Simulation summary

Ge3Si in P-1 was studied in GFN1-xTB (tight binding), where its calculated HOMO-LUMO energy gap ΔEHL equals 0.185 eV.

A neutral missing Mo atom in α-molybdenum ditelluride (24-atom supercell at +1% (0001) epitaxial strain) was studied in LDA, where its calculated HOMO-LUMO energy gap ΔEHL equals 0.000 eV.

Within PBE, Sn substituting for Sb (next to 1 Ga and 3 In) in InGa3AlSb5 in Cm (1 in 15) is found to have a calculated HOMO-LUMO energy gap ΔEHL of 0.000 eV.

Within PBE, a neutral missing Sn atom in SnSi7 in P-43m (32-site supercell) (remark: doubtful: the moment doesn't fit the electron count, so bands are partly filled on this k-mesh) is found to have a calculated HOMO-LUMO energy gap ΔEHL of 0.000 eV.

Within PBE, a neutral missing Ge atom (next to 1 Ge and 3 Si) in GeSi3 in P3m1 (36-site supercell) is found to have a calculated HOMO-LUMO energy gap ΔEHL of 0.000 eV.

Within PBEsol, a P dopant on an O site (next to 2 Al and 1 Sn) in Ga2Al2SnO8 in C2/m (doped with 12.5% phosphorus) is found to have a calculated HOMO-LUMO energy gap ΔEHL of 0.000 eV.

Within r2SCAN+rVV10, Ga substituting for In in zinc-blende InAs in F-43m (1 in 16) is found to have a calculated HOMO-LUMO energy gap ΔEHL of 0.129 eV.

Within r2SCAN+D3(BJ), a C dopant on a Ga site in GaS (gallium(II) sulfide) in R-3m (doped with 12.5% carbon) is found to have a calculated HOMO-LUMO energy gap ΔEHL of 0.000 eV.

A Bi dopant on a Sn site in SnSi5 in P3m1 (1/4 substitution) was studied in r2SCAN+rVV10, where its calculated HOMO-LUMO energy gap ΔEHL equals 0.000 eV.

Within LDA, MnFe2Al in Immm (biaxially strained by +0.75% in the (100) plane ({110} in cubic notation)) is found to have a calculated HOMO-LUMO energy gap ΔEHL of 0.000 eV.

An Al dopant on a Co site in CoF2 (cobalt(II) fluoride) in P4_2/mnm ((001)-oriented, in-plane biaxial strain of -1.6%, 1 of 8 sites doped) was studied in HSE06, where its calculated HOMO-LUMO energy gap ΔEHL equals 0.484 eV, its M_tot per cell equals 20 μ_B and its largest on-site spin moment equals 2.647 μ_B.

An As dopant on a Ge site (site 4 of 7) in Ge7Si3 in Cm (1/21 substitution) was studied in PBEsol, where its calculated HOMO-LUMO energy gap ΔEHL equals 0.000 eV.